Computed values

compound, case, method, remark, pKa at 25 °C
equilibrium [Ge(C₆H₄O₂)(OH)₃]⁻(aq) + H₂O ⇌ [Ge(C₆H₄O₂)(OH)₄]²⁻(aq) + H⁺(aq), "ligand, in any protonation state: catecholate", r²SCAN-D4/SMD//B3LYP-D4 with 12 explicit outer waters, the same calculation in ωB97M-V/SMD missed its lab check; the method's mean absolute error on like measurements is 2.6 log units, 5.1